crystal, symmetry, case, functional, remark, result, lab value
tetragonal Rb2Sn2O5 (rubidium tin oxide), "P4/mmm, No. 123", -, SevenNet-0 (machine-learned potential), -, average volume per atom 17.0 Å3/atom, -
Cd5SSe4, R-3m, -, PBEsol, doubtful, density of states within about 0.2 eV of the Fermi energy 0.174 states/eV per atom, -
rhombohedral InBN2, "R3, No. 146", -, PBEsol, doubtful, density of states within about 0.4 eV of the Fermi energy 0.068 states/eV per atom, -
orthorhombic Au3Cu3Sn2 intermetallic, "Amm2, No. 38", "uniaxial ε_[010] = -4.5%, ε⊥ = 0", PBEsol, -, "density of states within about 0.2 eV of the Fermi energy 0.256 states/eV per atom; energy relative to the unstrained structure 15.78 meV atom⁻¹; uniaxial stress (+ tensile, − compressive) -7.088 GPa", -
Mo4SeTe7, Pm, +3% biaxial strain in the (001) plane, GLLB-SC, -, average electron effective mass 0.70 m₀, -
rhombohedral GaAlNP, "R3m, No. 160", at 2 gigapascals, PBE, -, unit-cell edge length a 3.523 Å; lattice constant c 17.46 Å; D_calc 3.760 g/cm³; average nearest-neighbor distance 2.039 Å; min. Ga–1NN distance 2.117 Å; maximum first-shell bond length around gallium 2.340 Å, -
monoclinic Sn2LaTaO6 (tin lanthanum tantalum oxide), "C2/m, No. 12", -, PBE, -, calculated direct band gap 1.985 eV, -
LiCdSn, P63/mmc, -, PBE+rVV10L, doubtful: it includes the strain energy of another functional's geometry, E_form -0.16 eV per atom, -
trigonal TaBSi2, "P3m1, No. 156", -, PBEsol, without LO-TO splitting, highest-frequency Γ mode without LO–TO splitting 501 cm-1, -
α-B2O3, "P3121, No. 152", -, PBEsol, without LO-TO splitting, highest-frequency Γ mode without LO–TO splitting 1452 cm-1, -
monoclinic Sn2SSe3, "P2/m, No. 10", -, PBE+D3(BJ), -, unit-cell edge length a 6.570 Å; b-axis length 3.800 Å; lattice constant c 11.94 Å; D_calc 5.641 g/cm³; average nearest-neighbor distance 2.683 Å; β angle of the conventional unit cell 90.08 degrees, -
rock-salt TlCl, "Fm-3m, No. 225", -, PBEsol, without LO-TO splitting, highest-frequency Γ mode without LO–TO splitting 77 cm-1, TlCl (Pm-3m): zone-centre TO phonon = 63 cm⁻¹ (infrared reflectivity oscillator fit)
YFeTe3, Pm-3m, -, LDA, doubtful, average volume per atom 24.9 Å3/atom, -
monoclinic ZrTiTa2Ir4Si4, "Pm, No. 6", biaxially strained by -3% in the (001) plane, PBE, -, unit-cell edge length a 6.229 Å; b-axis length 3.753 Å; lattice constant c 7.528 Å; D_calc 13.04 g/cm³; average nearest-neighbor distance 2.486 Å; min. Ti–1NN distance 2.627 Å, -
trigonal AgCu2Au intermetallic, "P3m1, No. 156", biaxially strained by +2.4% in the (10-10) plane, PET-MAD-S 1.6 (machine-learned potential), -, energy relative to the unstrained structure 8.111 meV atom⁻¹; ⟨σ∥⟩ (tension positive) 3.618 GPa, -
orthorhombic PtNiAl2 intermetallic, "Pmn21, No. 31", -, PBE, -, maximum first-shell bond length around aluminum 2.962 Å, -
orthorhombic TiSi2O6, "C222, No. 21", -, vdW-DF2, doubtful: it includes the strain energy of another functional's geometry, E_form -3.01 eV per atom, -
orthorhombic Al5NP4, "Imm2, No. 44", -, PBE, doubtful, static dielectric constant 12.2, -
orthorhombic Li2Ga2SeTe3, "Fmm2, No. 42", -, rev-vdW-DF2, doubtful: it includes the strain energy of another functional's geometry, E_form -0.57 eV per atom, -
hexagonal close-packed Zn, -, +1% [0001] uniaxial strain, PBEsol, without LO-TO splitting, highest-frequency Γ mode without LO–TO splitting 146 cm-1, "unstrained Zn (hcp, P63/mmc): highest zone-centre phonon = 4.57 THz (80 K, Γ3+ mode)"
BCT-ZnO, -, -2.25% [100] uniaxial strain, GW (G0W0 from PBE), -, calculated band gap 1.83 eV, "unstrained ZnO (hexagonal): band gap = 3.44 eV (direct, at low temperature)"
In2AlP2As, P-3m1, on the lattice of In2GaP2As, LDA, -, average nearest-neighbor distance 2.648 Å; mean distance between the aluminum site and the 6 closest atoms 2.555 Å, -
tetragonal WMoC (tungsten molybdenum carbide), "I-4m2, No. 119", -1.6% [110] uniaxial strain, PBEsol, -, average volume per atom 12.1 Å3/atom, -
NiAl2, C2/m, -, PBEsol, -, min. Ni–1NN distance 2.464 Å; maximum first-shell bond length around nickel 2.843 Å, -